TASK predicts that a (110)-oriented surface of BiGaPd2Ti2 [I-42d] (thickness t = 8.6 Å) has an electron affinity of 3.55 eV.
DFT (PBEsol) gives a (11-20)-oriented surface of ZrMgO3 [R-3] (thickness t = 5.3 Å) an E_vac − E_VBM of 6.85 eV.
r2SCAN+rVV10 predicts that fluorine incorporated on the oxygen sublattice (site 3 of 3) in Sc3NO3 [P21/m] (site fraction 1/12) (remark: doubtful) has a substitution energy of 0.64 eV.
optB88-vdW gives Bi substituting for Te (site 2 of 3) in Pb6SSe2Te3 [P1] (1 in 6) (remark: doubtful: it includes the strain energy of another functional's geometry) a substitution energy of 1.56 eV.